DFT results

We ran DFT-PBE on zinc-blende Si0.5Ge0.5 (remark: doubtful: it includes the strain energy of another functional's geometry) and found that its mixing enthalpy (reference states: Si and Ge, both in space group Fd-3m) is 24.82 meV per atom.